First-principles data

r2SCAN with a full core hole run on amorphous InGaZnO4 of low density (5.53 g/cm³), O atom (neighbours Ga at 1.85 Å (which has 4 O), Ga at 1.87 Å (4 O), Zn at 2.02 Å (4 O)), defect-free, quenched sample 2, 1 eV broadening, energy scale calibrated to ZnO's measured peak (remark: such values missed their lab check; a learned potential made the glass) finished: E_onset (O K-edge, σ = 0.25 Mb) = 532.37 eV, normalized first moment of the O K-edge XAS spectrum over 528–548 eV = 538.51 eV, photon energy of the 1st of 2 absorption maxima at the oxygen K edge = 535.7 eV, E_peak (O K-edge XAS, 2nd of 2 peaks) = 543.6 eV
optB88-vdW//rev-vdW-DF2 run on Ru(CH2CHCH2)2(cod) adsorbed on Ru(0001), cod: 1,5-cyclooctadiene (remark: the same calculation in rev-vdW-DF2 missed its lab check) finished: ΔE_ads (negative for stable adsorption) = -1.45 eV, formation energy (reference species: Ru(s), CH4(g), H2(g)) = 13.04 eV
ωB97M-V//ωB97X-D3(BJ) run on gas-phase dissociative electron attachment e⁻ + EtCOOH → C2H5 + HOCO⁻, parent molecule: propionic acid (remark: not checked against measurements) finished: thermochemical threshold at 0 K = 2.52 eV
PBE0-D3(BJ)//ωB97X-D3(BJ) run on gas-phase dissociative electron attachment e⁻ + AlH2(OSiMe3) → AlH(OSiMe3)⁻ + H (remark: not checked against measurements) finished: thermochemical threshold at 0 K = 2.24 eV